1. Ga2AlSb3 [I-4m2, tetragonal]: Boltzmann equation in r²SCAN+rVV10 fraction of the phonon thermal conductivity carried by interband tunneling at 300 K (r2SCAN BTE) 0.19 %, r2SCAN Boltzmann-transport lattice thermal conductivity anisotropy (highest/lowest direction) at 300 K 1.39, lattice thermal conductivity along the least conductive direction at 300 K (BTE, r2SCAN) 28.78 W/m-K, mean phonon Γ/ω (r2SCAN+vdW, 300 K) 0.5 %, r2SCAN BTE lattice thermal conductivity at 300 K, averaged over x, y and z 36.24 W/m-K
2. Zn2NiTa2O8 [C2/c, monoclinic], temperature: 300, mass of: Zn, mass: 24.3: Boltzmann equation in r²SCAN+U, with Zn's mass set to 24.3 (remark: without scattering by spins) directionally averaged κ_L at 300 K from the r2SCAN+U phonon BTE with one element's mass altered 5.14 W/m-K, lattice thermal conductivity along the most conductive direction at 300 K from the Boltzmann transport equation (r2SCAN+U, atomic mass of one element changed) 6.55 W/m-K, lattice thermal conductivity along the least conductive direction at 300 K (BTE, r2SCAN+U, atomic mass of one element modified) 4.28 W/m-K, lattice thermal conductivity anisotropy ratio κ_max/κ_min at 300 K (BTE, r2SCAN+U, one element's mass changed) 1.53, average κ_L without isotope scattering at 300 K (r2SCAN+U BTE, one element's mass changed) 5.15 W/m-K, κ_L along a at 300 K (r2SCAN+U BTE, one element's mass changed) 4.28 W/m-K